DFT results

Crystal	Space group	Case	Theory	Remark	Result
amorphous InGaZnO₄ generated with a cooling rate of 3 K/ps	-	O atom (of a hydroxyl; neighbours Ga at 1.88 Å (which has 4 O), In at 2.18 Å (6 O); H at 0.997 Å; 1.0 Å from the defect) at interstitial H (charge +1; as a hydroxyl; nearest metals Ga at 2.3 Å, In at 2.5 Å, In at 2.8 Å, In at 3.1 Å and Zn at 3.2 Å)	LAK on r2SCAN geometries	such values missed their lab check; a learned potential made the glass; the sign means little, as η is near 1	NQCC C_Q for ¹⁷O -4.98 MHz; asymmetry ηQ of the quadrupole coupling tensor 0.80
V_O near the a-ZrO₂/a-SiO₂ interface	-	0.3 Å from interface 1 in a-ZrO₂, coordinated by 1 Si and 1 Zr	HISS	one site in one model; a lower structure may be missing; the same calculation in HSE06 missed its lab check	effective U for charge state +1 -1.59 eV
polar Pca2₁ phase of Hf₀.₅Zr₀.₅O₂ with 6.25 cat.% Al and compensating vacancies on 1.56% of O sites	-	biaxially strained (-1%) (001) film, single Hf₁₅Zr₁₅Al₂O₆₃ SQS, coherent polarization reversal, O-crossing path through Pbcm (cation planes traversed)	DFT (LDA)	the same calculation in r2SCAN+rVV10 missed its lab check; real films switch at far lower fields	forward intrinsic coercive field (maximum-slope estimate from the switching path) 18.3 MV/cm; backward intrinsic coercive field (maximum-slope estimate from the switching path) 15.2 MV/cm
La₃N₆V₂	I4/mmm	r2SCAN-relaxed structure	hybrid DFT (HSE06)	-	specific Sharvin conductance, (001) plane 0.0312 ×10¹⁵ S/m²; specific Sharvin conductance, (100) plane 0.262 ×10¹⁵ S/m²; specific Sharvin conductance, (110) plane 0.279 ×10¹⁵ S/m²; specific Sharvin conductance, (101) plane 0.257 ×10¹⁵ S/m²; specific Sharvin conductance, (111) plane 0.276 ×10¹⁵ S/m²